Formula & System & Functional & Remark & Result \\
\hline
bare Si0.5Ge0.5(100), with buckled dimers (p(2×2)) & surface Si atom (bonded to Si and 3 Ge; 1.6 Å below the surface's top heavy atom) & r2SCAN+rVV10 & one random arrangement of the alloy & bond length Si-Si 2.32 Å; shortest bond length Si-Ge 2.42 Å; longest bond length Si-Ge 2.46 Å \\
clean (001) face of TiSi$_{2}$ in the C54 structure & surface Si atom (bonded to Si and 4 Ti, and to Ta of the adsorbate; 0.1 Å below the adsorbate-free surface's top heavy atom; one of 2 alike) beside reacted TaCl5 (split into Cl4Ta (on Si and Ti) and Cl (on Ti)), coverage 0.64 per nm² & r2SCAN+rVV10 & the thin slab distorts; the surface is metastable, as it has a lower form; other products may be lower & bond length Si-Si 2.42 Å; shortest bond length Si-Ti 2.52 Å; longest bond length Si-Ti 2.80 Å; bond length Si-Ta (to the adsorbate) 2.50 Å \\
CH$_{3}$–Si(111) with 100% coverage of the atop sites & surface Si atom (bonded to 3 Si, and to F of the adsorbate; 2.0 Å below the adsorbate-free surface's top heavy atom) beside reacted BF3 (split into CH3BF2 (with CH3 from the slab, with no bond to the surface) and F (on Si)), coverage 0.87 per nm² & r2SCAN+rVV10 & other products may be lower & bond length Si-Si 2.35 Å; bond length Si-F (to the adsorbate) 1.65 Å \\